GaN containing calcium as an impurity; VASP (PBE); trap energy E<sub>T</sub> − E<sub>V</sub> 0.3835 eV; nonradiative hole capture barrier 0.0500 eV; temperature of the DLTS peak 171 K; radiative C<sub>n</sub> 1.55 10⁻¹³ cm³/s
layer of Ga<sub>17</sub>In<sub>19</sub>N<sub>36</sub> 20 nm thick containing calcium impurities; VASP (HSE06 on PBE+U geometries); trap energy E<sub>T</sub> − E<sub>V</sub> 0.5157 eV; energy barrier for electron capture 0.179 eV; log₁₀ τ<sub>SRH</sub> -7.48 s